Calculations on thermal ALD of Ir on Ir(111) from Ir(C2H4)2(acac), then O2, then NH3 (doses: 10 Pa for 2 s then 100 Pa for 10 s then 100 Pa for 10 s, with 5 s purges, acac: acetylacetonate) with a mean-field microkinetic model on r2SCAN+rVV10//rev-vdW-DF2 (worse than guessing on published processes) (remark: this model missed its lab check; the model has no sink for the precursor's carbon, so any that stays limits growth; self-limited growth, with solid C favoured) yield a net growth per cycle of iridium at a deposition temperature of 200 °C of 1.4 atoms/nm².